MgZrAl, (10-10) film, about 14 Å thick (on the ordered crystal's own axes) by DFT-PBEsol (remark: doubtful: the average over energy may be far from the value at the Fermi level itself, and can even change the other way) → electronic density of states near the Fermi level (within about 0.2 eV) 0.811 states/eV per atom